Simulation summary

- BeCd₃Te₄ in #121, Au replacing Cd (site 1 of 2), site fraction 1/15: TASK (remark: doubtful: the moment doesn't fit the electron count, so bands are partly filled on this k-mesh) theoretical widest gap near the Fermi level 1.973 eV, theoretical gap between filled and empty levels 0.000 eV
- Pd4CuSn in C2/m, (010) surface, 8.6 Å film: DFT (PBEsol) work function 4.57 eV
- CdHg₂SSe₂ in #8, Cl replacing S, site fraction 1/6: hybrid DFT (HSE06) theoretical widest gap near the Fermi level 0.538 eV, theoretical gap between filled and empty levels 0.000 eV
- Ga₃AlN₂P₂ in #38, Hg replacing Al, site fraction 1/4: SCAN+rVV10 (remark: doubtful: it includes the strain energy of another functional's geometry) substitution energy 3.31 eV
- Hf₅Mn₄Ga in #123, (110) surface plane, slab thickness = 4.5 Å: DFT (PBEsol) density of states within about 0.2 eV of the Fermi level 1.110 states/eV per atom, spin polarisation near the Fermi level -32.50 %, largest spin moment on one atom 2.238 μB
- Ga₃AlP₃Sb in #156, Ni replacing Ga (site 2 of 6), site fraction 1/18: DFT (LDA) (remark: doubtful: it includes the strain energy of another functional's geometry) substitution energy 0.27 eV
- Ni₂Cu₃Ag₃Al₂ in #6: MS-B86bl density of states within about 0.4 eV of the Fermi level 0.561 states/eV per atom, spin polarisation near the Fermi level -25.93 %, largest spin moment on one atom 0.429 μB
- TaNb₃Sn₂O₁₂ in #1: r2SCAN+D3(BJ) volume 12.9 Å³ per atom
- Mg₃Ga₂O₆ in #160, neutral Mg-site vacancy (site 1 of 3), supercell size: 33 atoms: DFT (r2SCAN) net spin moment of the cell 2 μB, largest spin moment on one atom 0.654 μB
- Y₂GaSi₂ in #127, neutral antisite Si on the Ga sublattice, supercell size: 30 atoms: DFT (r2SCAN) density of states within about 0.4 eV of the Fermi level 0.348 states/eV per atom
- Ca₃Pt₃Ni₂PdGe₆ in #22: MACE-MPA-0 (machine-learned potential) shear modulus (Hill average) 25.86 GPa, Young's modulus (Hill average) 70.60 GPa, highest zone-centre vibration of the computed cell 210.5 cm⁻¹, energy of mixing from CaPtPdGe2 and CaPtNiGe2 in the I-4m2 structure -6.95 meV/atom, Poisson's ratio (Hill average) 0.365, longitudinal speed of sound in a polycrystal 3.846 km/s
- HfZrCN in P3m1, neutral Zr-on-Hf antisite (site 1 of 3), 36-atom cell: optB88-vdW density of states within about 0.4 eV of the Fermi level 0.228 states/eV per atom
- ZrV₄Ru₅ in #123, neutral Zr-site vacancy, supercell size: 40 atoms: r2SCAN+rVV10 density of states within about 0.4 eV of the Fermi level 1.131 states/eV per atom
- Hf2ZrIrN in Cmcm, (110) surface, 9.3 Å film: DFT (PBEsol) surface energy 2.32 J/m²
- CaPt₂GeSi in #129: r2SCAN+SOC formation energy -0.91 eV per atom
- HfSe₃ in #11, Re replacing Se (site 1 of 3), site fraction 1/24: r2SCAN+D3(BJ)-ATM (remark: doubtful: it includes the strain energy of another functional's geometry) substitution energy 2.61 eV